{"compound": "low-density amorphous InGaZnO₄ (5.24 g/cm³)", "system": "O atom (bonded to 2 In and 2 Ga at 1.86 to 2.33 Å), melt-quench model no. 1, without defects", "method": "HSE06 on r2SCAN geometries", "remark": "such values missed their lab check; a learned potential made the glass", "C_Q(¹⁷O) [MHz]": -4.10}